## monoclinic TaHfPt2Te8 [P2/m]
PET-MAD-S 1.6 (machine-learned potential) results
remark: doubtful: it relaxed to a cell whose proportions differ from the given one's by over 8%
atomic volume: 29.0 Å³ per atom

## rhombohedral InGa3O6 [R-3]
DFT-PBEsol results
formation energy: -1.85 eV/atom